Computed values

Formula  Space group  System  Functional  Remark  Total magnetic moment per atom [Bohr magnetons per atom]
AsCaHMn  P4/nmm  (100)-oriented surface, 5.7 Å slab  HSE06 hybrid DFT  -  0.9
Au2CoGa2  P3m1  -  HSE06 hybrid DFT  -  0.4
GeMnZr  Pnma  -  rev-vdW-DF2  -  0.5
SrCeI4  C2/c  -  DFT-LDA  -  0.2
AgCuF3  Pnma  (100)-oriented surface, 5.5 Å slab  r2SCAN meta-GGA  doubtful  0.2
CrNiP  Pnma  (001)-oriented surface, 6.7 Å slab  DFT (PBEsol)  not the ground state  0.7
IrCo2Ga  F-43m  (110) surface, 8.2 Å film  r2SCAN meta-GGA  -  1.0
FeRu2Ta  Fm-3m  -  PBEsol+SOC  -  1.1
FeNi5  Cmmm  (010) surface, 15.6 Å film  HSEsol  -  1.2
Cl6CrRbV  -  (11-20)-oriented film, thickness ~9 Å, I replacing the outermost Cl atoms  DFT (PBEsol)  -  0.7
Mn4Se8TiZr  P-1  -  HSE06 hybrid DFT  -  1.4
CsInVCl6  P312  (11-20) surface, 6.5 Å film  r2SCAN+rVV10  not the ground state  0.3
Co3PtRh  -  (11-20)-oriented film, thickness ~8 Å, Cu replacing the outermost Rh atoms  r2SCAN meta-GGA  -  1.3
CoNi5  P2/m  (001)-oriented surface, 18.0 Å slab  DFT (PBEsol)  -  0.8
Fe4Pt5Ni  P4/mmm  (101) surface, 10.6 Å film  HISS  doubtful: the cells may be in different spin or electronic states, so their differences needn't come from the stated change  1.6
CeIn4Pd  Cmcm  -  DFT (PBEsol)  -  0.1
Co5Ge2RuSi  Amm2  -  optB88-vdW  -  0.6
Ba2Co3O5  Immm  -  DFT (PBEsol)  -  0.7
CoFeSi  P-3m1  -  DFT (PBEsol)  -  0.9
Fe2MnNi3  C2/m  (100)-oriented surface, 3.7 Å slab  r2SCAN+rVV10  -  2.1
CsReCl6  R-3  (11-20) surface, 9.3 Å film  DFT-LDA  -  0.2
IrLa6O14Rh  C2/m  -  HSE06 hybrid DFT  -  0.2
rock-salt AsU  -  -  r2SCAN+SOC  doubtful: the cells may be in different spin or electronic states, so their differences needn't come from the stated change  1.2
Mn2Hg5  -  (100) film, about 10 Å thick, with Ag for the outermost Hg  DFT (PBEsol)  -  1.1
AgCuS5Sr2U  Cm  -  r2SCAN meta-GGA  -  0.2
NiO6V2  C2/c  (001)-oriented surface, 5.3 Å slab  HSE06 hybrid DFT  -  0.2
AuCoNa2O4  Amm2  -  r2SCAN+rVV10  not the ground state  0.2
NTiV  P3m1  (11-20)-oriented surface, 8.7 Å slab  EV93  -  0.1
Fe3As  Pm-3m  (111) surface, 8.3 Å film  WC  -  1.7
Co2GaZn2  P4/mbm  (100)-oriented surface, 11.8 Å slab  r2SCAN meta-GGA  doubtful  0.2
IrMn3  Fm-3m  -  OFR2  -  3.0
perovskite MnO3Ti  -  (001)-oriented surface, 10.2 Å slab  SOGGA  not the ground state  1.0